According to DFT (PBEsol), Mo3Al in Fm-3m has a volume of 15 Å3/atom. According to DFT (r2SCAN), Zr₂C₃ in Cmcm (in the Zr₂B₃ lattice) has a computed band gap of 0.0 eV. According to DFT (PBEsol), PtCo₄Ti₃ in R3̄m has a density of electronic states g(E) within roughly 0.2 eV on either side of the Fermi level of 0.728 states/eV per atom, a VRH shear modulus G of 67.14 GPa, an E_Hill of 182.8 GPa, a C11 of 345.8 GPa, a C12 of 185.4 GPa and a C13 of 143.5 GPa. According to PET-OMat-S (machine-learned potential), Pt4CoNi in P4/nmm has a volume of 14 Å3/atom. According to DFT (PBEsol), MoCuSe₄ in P1 (P1-ordered, unlike-pair fraction 50%) has a density of electronic states g(E) within roughly 0.4 eV on either side of the Fermi level of 0.536 states/eV per atom and a relative energy vs. the P1̄ ordering with 0% heteroatomic pairs of 17.89 meV/atom. At the DFT-LDA level, SrSiF in R3̄m shows a CBM effective mass of 0.28 m₀. According to vdW-DF3-opt2, VSc₂PO₈ in I4̄m2 (pressurized to 1.5 GPa) has a direction-averaged hole mass m_h (harmonic mean) of 4.952 m₀. According to revTPSS, ZrRhAu in I4mm has a density of electronic states g(E) within roughly 0.2 eV on either side of the Fermi level of 0.652 states/eV per atom and an average Fermi velocity of 2.940 10⁵ m/s. At the DFT (r2SCAN) level, ZrHf₄N₄ in I4/m (under biaxial strain of -0.5% in the (001) plane) shows a strain perpendicular to the (001) plane of 0.457 %. According to PET-OMAD-S (machine-learned potential), Sr2MgAg4Ga3 in P-4m2 has a bulk modulus K of 56 GPa. At the rev-vdW-DF2 level, WZr₂Te₆ in C2/m shows a mean W-site bond distance (CN = 6) of 2.797 Å. According to DFT (PBEsol), SnCoCuAg in Pmmm (+4.5% shear, axes [010] and [100]) has a lowest zone-centre optic mode frequency (negative when imaginary) of 75.21 1/cm. At the DFT-LDA level, Sc₆TeSe in Amm2 (under biaxial strain of +2% in the (001) plane) (remark: doubtful: the average over energy may be far from the value at the Fermi level itself, and can even change the other way) shows a density of electronic states g(E) within roughly 0.2 eV on either side of the Fermi level of 1.260 states/eV per atom. At the PET-OMat-S (machine-learned potential) level, Sn₃Si₇ in Cm shows a θ_D^el of 382.9 K. At the SOGGA level, Co₂FeB in Pnma shows a net magnetization of 1.1 μB/atom. At the HSE06+BSE level, rock-salt magnesium telluride (+1% uniaxial deformation along [001]) shows a median optical excitation energy of 4.251 eV. According to rVV10, C16H6N4O4 in P21 has a lowest zone-centre optic mode frequency (negative when imaginary) of 26.79 1/cm. At the DFT (PBEsol) level, W₄VGe₃ in I4/mcm shows a volume of 15 Å3/atom. According to DFT (r2SCAN), AlFeSi₂ in Cmcm (+1.5% uniaxial deformation along [001]) has a cell length a of 3.455 Å, a unit-cell parameter b of 8.319 Å, a c lattice constant of 7.177 Å, a calculated density of 4.475 g cm⁻³, a mean NN distance of 2.356 Å and a smallest first-neighbour distance of aluminum of 2.355 Å. According to rMS-RPBEl, W₂TiS₂Se₄ in P3m1 has a computed band gap of 0.0 eV. At the DFT (r2SCAN) level, AlPdMg₂ in P4/mmm (-1.2% uniaxial deformation along [100]) shows a c lattice constant of 4.111 Å, a calculated density of 4.504 g cm⁻³, a mean NN distance of 2.857 Å, a smallest first-neighbour distance of palladium of 2.857 Å, a maximum first-shell bond length around palladium of 2.894 Å and a mean lateral strain ε_lat of 0.509 %. At the DFT (r2SCAN) level, NbTaAs₂ in Cm shows a mean As-site bond distance (CN = 4) of 2.627 Å. According to hybrid DFT (HSE06), Ga₅Al₃Ca₂ in Amm2 (under biaxial strain of +3% in the (010) plane) has a density of electronic states g(E) within roughly 0.2 eV on either side of the Fermi level of 0.191 states/eV per atom. At the MACE-MPA-0 (machine-learned potential) level, MgPb₅Se₃Te₃ in P3m1 (remark: without LO-TO splitting) shows a highest Γ-point phonon frequency of 208 1/cm.